Simulation summary

optB86b-vdW gives a two-layer WSSe stack with atomic planes Se, W, S, S, W, Se from bottom to top, under interlayer sliding from AbA BcB into AbA CaC stacking (under a vertical pressure of 8 GPa, sites lettered from the bottom, anions in capitals) (remark: not checked against measurements; sensitive to the choice of valence shells) a sliding energy barrier of 60.38 meV per unit cell, an interlayer sliding barrier per unit area of 6.677 meV/Å^2 and a maximum interlayer shear stress of 1787 MPa.